Simulation summary

Co₅Pd₂ [C2/m, No. 12] (ε_biax = -1.5% in the (100) plane) was studied in DFT (PBEsol) (remark: doubtful), where its strain-induced change in total energy equals 6.858 meV per atom.
Within SevenNet-l3i5 (machine-learned potential), CoCu3 [Pmmm] (+3% biaxial strain in the (001) plane, other dimensions held) is found to have a strain-induced change in total energy of 25.35 meV per atom and a mean in-plane stress σ_∥ (positive = tensile) of 10.76 GPa.
Cu2ScAlO4 [P-6m2] (-1.5% biaxial strain in the (11-20) plane) was studied in MACE-MPA-0 (machine-learned potential), where its strain-induced change in total energy equals 5.390 meV per atom and its mean in-plane stress σ_∥ (positive = tensile) equals -5.042 GPa.
Within EAM (force field), Co₂PtNi [C2/m, No. 12] (ε_biax = +3.6% in the (001) plane) is found to have a strain-induced change in total energy of 14.23 meV per atom and a mean in-plane stress σ_∥ (positive = tensile) of 4.657 GPa.
Within vdW-DF-C09, MgZnSSe [P3m1] (+0.8% uniaxial strain along [0001]) is found to have a strain-induced change in total energy of 0.377 meV per atom and a uniaxial stress (tension positive) of 0.686 GPa.
Within CHGNet 0.3.0 (machine-learned potential), gamma-HMnO₂ [P2₁/c, No. 14] (+1.5% [100]/[010] shear strain) is found to have a strain-induced change in total energy of 0.235 meV per atom and a shear stress σ_s of 0.574 GPa.
Co₅Pd [Amm2, No. 38] (ε_biax = -1.5% in the (001) plane) was studied in PET-OMat-S (machine-learned potential), where its strain-induced change in total energy equals 5.531 meV per atom and its mean in-plane stress σ_∥ (positive = tensile) equals -5.149 GPa.
Within DFT (PBE), NiAs-type baria [P6₃/mmc, No. 194] (ε_biax = +0.5% in the (0001) plane) is found to have a strain-induced change in total energy of 0.372 meV per atom and a mean in-plane stress σ_∥ (positive = tensile) of 0.765 GPa.